{"compound": "amorphous SiO2 with 4.1 Si-CH3 per nm²", "system": "surface Si atom (bonded to 3 O, and to O of the adsorbate; 1.5 Å below the adsorbate-free surface's top heavy atom) beside reacted acetone (turned into C4H9O (with CH3 from the slab, on Si)), coverage 0.69 per nm²", "method": "r2SCAN on r2SCAN+rVV10 geometries", "remark": "one small patch, and a learned potential made the glass; other products may be lower", "ground-state q_Bader(Si) [e]": 3.21, "Bader atomic charge q(Si) in the core-hole final state, hole charge counted [e]": 3.44}
{"compound": "clean Si(100)-p(2×2) with buckled dimers", "system": "surface Si atom (bonded to 3 Si, and to C of the adsorbate; 0.3 Å below the adsorbate-free surface's top heavy atom) beside intact adsorbed acetylacetone (enol), θ = 0.85 nm⁻²", "method": "r2SCAN on r2SCAN+rVV10 geometries", "remark": "at best metastable, as a reacted form is lower", "ground-state q_Bader(Si) [e]": 0.70, "Bader atomic charge q(Si) in the core-hole final state, hole charge counted [e]": -0.83}
{"compound": "β-Si₃N₄(0001) termination carrying 6.0 NH₂ + 6.0 NH per nm²", "system": "Si atom (in SiH2; bonded to 2 H, and to N of the surface) of the adsorbed product of the step N-SiH3* + H → N-SiH2* + H2 (earlier: SiH3(NiPr2) binds at N-H and loses NiPr2 as HNiPr2), θ = 0.67 nm⁻²", "method": "r2SCAN on r2SCAN+rVV10 geometries", "remark": "the product may have lower forms; less sure, as electrons probably drifted into a level that the hole pulls down", "Bader atomic charge q(Si) in the core-hole final state, hole charge counted [e]": 1.55, "m_spin at the Si site (core hole present) [μB]": 0.19, "number of electrons gained by the adsorbate on core-hole formation from Bader analysis, which overestimates the charge transfer": 0.64}